Simulation summary

| formula | case | theory | remark | result |
|---|---|---|---|---|
| gas-phase reaction NbH5 + H2O → NbH4(OH) + H2 | - | ωB97M-V | not checked against measurements; the reactants first form a complex; the barrier from the reactants' complex may be much higher | enthalpy of activation at 298 K (one step, relative to separated reactants) -62.0 kJ/mol; GTS − ΣG(separated reactants) at 298 K and 1 bar, one step -18 kJ/mol; GTS − ΣG(separated reactants) at 500 K and 1 bar, one step 12 kJ/mol; GTS − ΣG(separated reactants) at 700 K and 1 bar, one step 42 kJ/mol; entropy change from separated reactants to the transition state of one step (298 K, 1 bar) -147 J/(mol K) |
| bond-breaking step HCOOH* → HCOO* + H* on carbon-precovered rhodium (111), 4.0 C nm⁻² | 1.01 nm² surface supercell | harmonic transition-state theory on rev-vdW-DF2 | this method missed its lab check on clean surfaces' barriers; any barrier to entering the layer is left out | common logarithm of the reaction probability per surface collision from the gas phase at 300 °C, layer blocking not included -1.6 |